Simulation summary

- GaSb (gallium antimonide) (F-43m, #216), Zn substituting for Ga at the Sb core of a 90° Shockley partial, Burgers vector 1/6⟨112⟩, line along ⟨110⟩, glide plane (111), core structure: glide set, with the double-period reconstruction, one defect per 17.3 Å of line: r²SCAN shortest interatomic distance to Zn at the core in charge state -1 2.62 Å, Löwdin atomic charge of Zn at the dislocation core (defect charge state -1) 1.15 e, distance from the dislocation core center to the most stable site, q = -1 0.6 Å, excess Voronoi volume, in the undecorated dislocation core, of the lowest-energy site for defect charge -1 2.0 %
- Si (silicon) (Fd-3m, #227), substitutional Zn on the Si site at the 90° Shockley partial dislocation, Burgers vector 1/6⟨112⟩, line along ⟨110⟩, glide plane (111), core structure: glide set, with the double-period reconstruction, one defect per 15.4 Å of line: r²SCAN shortest interatomic distance to Zn at the core in charge state 0 2.39 Å, Löwdin atomic charge of Zn at the dislocation core (defect charge state 0) 1.22 e, distance from the dislocation core center to the most stable site, q = 0 0.9 Å, excess Voronoi volume, in the undecorated dislocation core, of the lowest-energy site for defect charge 0 2.3 %
- added Zn atom in borophosphosilicate glass, 3 B + 2 P per 14 Si, in the +1 charge state, mean over the most stable site of each cell: r²SCAN (remark: this method missed its lab check; the glass is a bond-switching model) minimum interatomic distance to Zn 2.05 Å
- GaP (F-43m), Zn on Ga's site at the P core of the 30° Shockley partial, Burgers vector 1/6⟨112⟩, line along ⟨110⟩, glide plane (111), core structure: glide set, with its core atoms paired along the line, one defect per 15.4 Å of line: r²SCAN shortest interatomic distance from Zn in the bulk crystal (charge state -1) 2.35 Å, net charge on the zinc atom from Löwdin population analysis, for the bulk defect with total charge -1 1.29 e